Fr2NaGaClF5 (I4mm)
functional: hybrid DFT (HSE06)
remark: doubtful: it includes the strain energy of another functional's geometry
energy of mixing from Fr2NaGaF6 and Fr2NaGaCl6 in the Fm-3m structure: 39.94 meV/atom

Fr2NaGaCl3F3 (Fmm2)
functional: r2SCAN+D3(BJ)-ATM
remark: doubtful: the cell and its end members may not have kept one structure
energy of mixing from Fr2NaGaF6 and Fr2NaGaCl6 in the Fm-3m structure: 60.49 meV/atom